Calculated properties

Calculations on the W-Nb compound W₂Nb (Cmcm) with PET-OMAD-S (machine-learned potential) yield a lowest optical phonon at the zone centre (negative if imaginary) of 120.7 cm⁻¹.
Calculations on TiPt₂S₃Se₃ (P3m1) with r²SCAN+D3(BJ) (remark: without LO-TO splitting) yield a highest zone-center phonon of 339 cm⁻¹.
With MS0, we obtain for Ga₄PAs₂Sb (R3m) a volume of 24 Å³ per atom.
With HSE06 hybrid DFT, we obtain for GaAl₂BSb₄ (P3m1) a calculated band gap of 0.0 eV.
With DFT-LDA, we obtain for Zr₂SnSe₃Te₃ (P3m1) (remark: doubtful) a density of states within about 0.2 eV of the Fermi level of 0.272 states/eV per atom.
With DFT (PBEsol), we obtain for the Mo-Ru-Ir-Al compound Mo₂RuIr₅Al₄ (I4/mmm) a bulk modulus of 272 GPa.
Calculations on Ga₅PN₂Sb₂ (R3m) with PET-OMAD-S (machine-learned potential) yield a volume of 19 Å³ per atom.
With optB86b-vdW+U, we obtain for rubidium manganese iodide (Rb₂MnI₄) (I4/mmm) ((001)-plane biaxial strain: -0.75%) a largest spin moment on one atom of 4.583 μB.
Calculations on copper silver aluminum sulfide (Cu₂AgAl₃S₆) (C2) with HSE06 hybrid DFT yield a calculated band gap of 2.6 eV.
With r2SCAN meta-GGA, we obtain for cadmium gallium bismuth telluride (CdGa₄Bi₄Te) (R3m) ((112̄0)-plane biaxial strain: +3%) a volume of 34 Å³ per atom.
With r2SCAN meta-GGA, we obtain for YGaCO (R-3m) (-4.5% uniaxial strain along [1-100], other dimensions held) a lowest optical phonon at the zone centre (negative if imaginary) of 89.89 cm⁻¹, a mean electronic relative permittivity of 7.436 and a long-wavelength refractive index (mean over directions) of 2.727.
With rVV10, we obtain for cadmium mercury oxide (CdHg₃O₄) (Pm) a mean distance from Hg to its 2 nearest neighbours of 2.102 Å and a mean distance from Cd to its 2 nearest neighbours of 2.172 Å.
Calculations on RbAuO2 (Cmcm) with r2SCAN meta-GGA yield a static dielectric constant of 6.
With DFT (PBEsol), we obtain for W8Hg (I4/mmm) (on the lattice of Ta8Hg) (remark: without LO-TO splitting) a highest zone-center phonon of 184 cm⁻¹.
With LC-ωPBE, we obtain for full-Heusler TaFe₂Al a volume of 12 Å³ per atom.
Calculations on Pb₄Se₂STe (Cmmm) with MACE-MPA-0 (machine-learned potential) yield a shear modulus (Hill average) of 21.71 GPa, a Young's modulus (Hill average) of 55.69 GPa, a highest zone-centre vibration of the computed cell of 162.3 cm⁻¹, a Poisson's ratio (Hill average) of 0.283, a longitudinal speed of sound in a polycrystal of 3.045 km/s and a transverse speed of sound in a polycrystal of 1.675 km/s.
Calculations on LuIn2AuO6 (P-1) with r2SCAN meta-GGA yield a formation energy of -1.9 eV per atom.
Calculations on the La-Zn-Cd compound La₃ZnCd₂ (P4/mmm) with r2SCAN meta-GGA yield a formation energy of -0.4 eV per atom.
Calculations on Cs₂TiF₄Cl₂ (C2/m) (external pressure of 3 GPa) with DFT (PBEsol) yield a volume of 20 Å³ per atom.
Calculations on the Zr-Ir compound Zr₂Ir (I4/mcm) (shear strain of +3% between the [100] and [001] directions) with r²SCAN+SOC yield a density of states within about 0.2 eV of the Fermi level of 1.021 states/eV per atom, an energy relative to the unstrained cell of 2.432 meV/atom and a shear stress of 1.243 GPa.
Calculations on the Li-In-Mn-Sn compound Li₃InMn₄Sn₄ (I4mm) with r2SCAN meta-GGA yield a magnetic moment of 1.3 μB per atom.
Calculations on the Ti-In compound Ti₇In (Fm3̄m) with r2SCAN meta-GGA yield a density of 5.273 g/cm³, a mean distance to the nearest neighbour of 2.926 Å, a lattice constant a of 8.275 Å and a mean distance from the Ti site to its 12 nearest neighbours of 2.926 Å.
Calculations on MgHg₂SSe₂ (Immm) with DFT (PBEsol) yield a calculated band gap of 0.0 eV.
Calculations on rubidium silver lead fluoride (RbAgPbF₆) (P312) with SevenNet-0 (machine-learned potential) yield an elastic constant C44 of 7.68 GPa, a Poisson's ratio (Hill average) of 0.345, a longitudinal speed of sound in a polycrystal of 2.304 km/s, a transverse speed of sound in a polycrystal of 1.122 km/s and an elastic Debye temperature of 135.7 K.
Calculations on strontia (P6₃/mmc) (constrained to the BaO lattice) with DFT-LDA yield a calculated smallest direct gap of 2.022 eV. As measured, unstrained SrO (phase not stated) has a smallest direct gap of 5.79 eV (2 K, at X).
Calculations on MgGeAs2O8 (C2/m) with HSE06 hybrid DFT yield a formation energy of -1.6 eV per atom.
With r2SCAN meta-GGA, we obtain for Ti3Co2Ni3 (P-62m) a density of states within about 0.2 eV of the Fermi level of 0.848 states/eV per atom.
With PBEsol+DMFT, we obtain for the Pd-Al compound Pd₇Al (Fm3̄m) a largest lasting moment of a d shell in the paramagnet of 0.080 μB, a largest instantaneous moment of a d shell of 0.715 μB and a mass enhancement of the quasiparticles of 1.158.
Calculations on HgB2C8As8 (P-3m1) with optB86b-vdW yield a volume of 26 Å³ per atom.
With r2SCAN meta-GGA, we obtain for Sc₄GeSe₂S (P2/m) a lowest optical phonon at the zone centre (negative if imaginary) of 106.6 cm⁻¹.
With SevenNet-l3i5 (machine-learned potential), we obtain for cesium indium iodide (CsIn₄I₅) (I4/m) a formation energy of -0.8 eV per atom.
Calculations on Ta₂VCN₂ (Pm) with r2SCAN meta-GGA yield a formation energy of -0.9 eV per atom.